Simulation summary

- OPb (Fm-3m, No. 225): PET-OMAD-S (machine-learned potential) bulk modulus 85 GPa; vs observed: OPb (massicot, Pbcm): bulk modulus 23 GPa (isothermal)
- ordered Mg0.5Hg0.5S (Cm, No. 8): HSE06 unit-cell parameter a 13.60 angstrom, lattice parameter b 4.114 angstrom, length of lattice vector c 7.047 angstrom, theoretical density 4.950 g cm⁻³, mean nearest-neighbor separation 2.477 angstrom, ∠(a, c) of the conventional cell 100.3 °
- AlO6Sr2Ta (P4/mmm, No. 123), P4/mmm ordered phase, 33% dissimilar pairs: PET-OMat-S (machine-learned potential) volume per atom 12.4 Å³/atom
- C4MoZr3 (I4/mmm, No. 139): LDA volume per atom 11.8 Å³/atom
- BrCl2Na3 (P-3m1, No. 164): PET-OMAD-S+D3(BJ) (machine-learned potential) formation energy from the elements -1.89 eV per atom
- Hf3SSe9Zr2 (P3m1, No. 156): r2SCANh calculated minimum direct band gap 1.925 eV
- CoNi3 (P-6m2, No. 187), +0.5% biaxial strain parallel to (0001): LDA magnetization M 0.86 μ_B/atom; vs observed: unstrained Co0.25Ni0.75 (alloy, fcc, Fm-3m): saturation moment per atom 0.876 μB (298 K)
- Ba4Sb5Sn2 (P2/m, No. 10): LDA DOS within ~0.4 eV of EF 0.463 states/eV per atom